Task: estimate the HISS+SOC result for a neutral vanadium monovacancy (10-fold site) in monoclinic WV2TiSi8 (P2, No. 3) (supercell of 36 atoms).
Answer: density of states within about 0.4 eV of the Fermi level 0.234 states/eV per atom

Task: estimate the GGA-PBEsol result for tetragonal GaIr2Ti (I4/mmm, No. 139).
Answer: density of states within about 0.2 eV of the Fermi level 0.254 states/eV per atom, mean Fermi velocity 7.353 10⁵ m/s, shear modulus (Hill average) 113.2 GPa, Young's modulus (Hill average) 295.8 GPa, elastic constant C11 366.0 GPa and elastic constant C12 205.6 GPa

Task: estimate the r²SCAN result for the (010) surface of monoclinic Au2Y3Ge4 (C2/m, No. 12) (4.4 Å slab).
Answer: surface energy 1.00 J/m2

Q: What does GGA-PBEsol give for the (010) surface of Cd2Hg2ZnS5 (Cm) (4.1 Å film)?
A: The theoretical smallest direct gap is 1.759 eV.

Task: estimate the HISS result for the (001) surface of orthorhombic SrBaGe3 (Cmcm, No. 63) (10.5 Å slab).
Answer: theoretical band gap 0.00 eV

Q: What does PET-MAD-S 1.6 (machine-learned potential) give for monoclinic W2Ta2C3Si (C2/m, No. 12)?
A: The volume is 12.2 Å³/atom.

Q: What does PET-OMat-S (machine-learned potential) give for a neutral Zr-on-Tl antisite in TlCuZrSe3 (Cmcm) (36-atom cell, from the pure elements)?
A: The formation energy is -0.18 eV.

Q: What does PBEsol+DMFT give for Nb3Te (Pm-3n)?
A: The largest lasting moment of a d shell in the paramagnet is 0.060 μB, the largest instantaneous moment of a d shell is 1.736 μB and the mass enhancement of the quasiparticles is 1.102.

Task: estimate the PET-OMat-S (machine-learned potential) result for the (0001) surface of TaCo3 (P63/mmc) (10.3 Å film).
Answer: surface energy 2.36 J/m2

Q: What does OFR2 give for Sc substituting for Ta in A15 Ta3Au (Pm-3n) (4.17% Sc)?
A: The density of states within about 0.4 eV of the Fermi level is 1.052 states/eV per atom.

Task: estimate the r²SCAN+SOC result for a Zn atom occupying a Ga lattice site (5-fold site) in monoclinic Ga4PdSc (P21/m, No. 11) (substitution level 1/16).
Answer: density of states within about 0.4 eV of the Fermi level 0.282 states/eV per atom

Task: estimate the SCAN result for monoclinic Sn2RbKS2O (C2/m, No. 12).
Answer: hole mass (harmonic mean over directions) 0.296 m_e

Q: What does HSE06 give for monoclinic In4PdCa (P21/m, No. 11)?
A: The density of states within about 0.4 eV of the Fermi level is 0.303 states/eV per atom.

Q: What does GGA-PBEsol give for the (100) surface of orthorhombic CuMgCa (Pbcm, No. 57) (11.4 Å slab)?
A: The surface energy is 0.69 J/m2.

Q: What does MACE-MPA-0 (machine-learned potential) give for a Te atom occupying a Br lattice site (next to 2 Ca) in monoclinic CaRb2Br4 (C2/m, No. 12) (substitution level 1/20)?
A: The substitution energy is 2.32 eV.

Task: estimate the r²SCAN+SOC result for the (001) surface of orthorhombic La3PSe2 (Immm, No. 71) (12.8 Å slab).
Answer: work function 2.40 eV

Task: estimate the r²SCAN result for orthorhombic CaSr3Ba2 (Amm2, No. 38).
Answer: bulk modulus 10 GPa

Q: What does mBEEF give for Ti2NbAl9 (Immm)?
A: The density of states within about 0.4 eV of the Fermi level is 0.358 states/eV per atom.

Q: What does HSE06+D3 give for AsNF2 (Cmc21)?
A: The theoretical band gap is 4.98 eV.

Task: estimate the r²SCAN result for the (110) surface of RbAuC2 (P4/mmm) (9.5 Å film).
Answer: ionization energy 4.75 eV

Task: estimate the rev-vdW-DF2 result for a two-dimensional crystal of rhombohedral Sb2SSe2 (R-3m, No. 166) (layer count 1).
Answer: electron affinity 5.05 eV

Task: estimate the LDA result for the (001) surface of perovskite zinc metagermanate (Pnma, No. 62) (10.0 Å slab).
Answer: theoretical band gap 1.43 eV

Q: What does HSE06 give for monoclinic Ga2Al2InBP6 (Cm, No. 8)?
A: The mean distance from Ga to its 4 nearest neighbours is 2.386 Å and the mean distance from Al to its 4 nearest neighbours is 2.347 Å.

Task: estimate the GGA-PBEsol result for As substituting for N in Co3N (P6322) (16.7% As).
Answer: density of states within about 0.4 eV of the Fermi level 1.261 states/eV per atom, spin polarisation near the Fermi level -48.36 %, net spin moment of the cell 15.63 μB and largest spin moment on one atom 0.978 μB

Task: estimate the MS-PBEl result for a (100) slab of AlZr2Si2 (slab thickness of about 8 Å, indexed in the ordered cell, Al atoms nearest the surface replaced with Ga).
Answer: density of states within about 0.2 eV of the Fermi level 0.493 states/eV per atom

Q: What does HSE06 give for a (010) slab of Pt2B (roughly 8 Å in thickness, outermost Pt sites occupied by Ni)?
A: The theoretical band gap is 0.00 eV.

Q: What does r²SCAN give for orthorhombic CuScB (Cmcm, No. 63)?
A: The theoretical band gap is 0.00 eV.

Task: estimate the r²SCAN+rVV10 result for the (100) surface of orthorhombic CrV5 (Cmmm, No. 65) (6.2 Å slab).
Answer: density of states within about 0.2 eV of the Fermi level 1.545 states/eV per atom

Q: What does r²SCAN give for a Pt atom occupying a Si lattice site in D03 trimanganese silicide (substitution level 1/8) (remark: doubtful: the cells may be in different spin or electronic states, so their differences needn't come from the stated change)?
A: The density of states within about 0.4 eV of the Fermi level is 0.734 states/eV per atom, the spin polarisation near the Fermi level is -47.76 %, the net spin moment of the cell is 25.52 μB and the largest spin moment on one atom is 3.319 μB.

Task: estimate the GGA-PBEsol result for orthorhombic Al2GaB2P4N (Imm2, No. 44).
Answer: energy of mixing from GaAl2B2N5 and GaAl2B2P5 in the Imm2 structure 132.6 meV/atom

Task: estimate the r²SCAN+rVV10 result for a Mn atom occupying an Ir lattice site in rhombohedral IrCa4O6 (R-3c, No. 167) (substitution level 1/4).
Answer: substitution energy -4.01 eV

Q: What does SCAN+rVV10 give for monoclinic AlZn2NaSeS3 (Cm, No. 8)?
A: The mean electron effective mass is 0.22 m_e.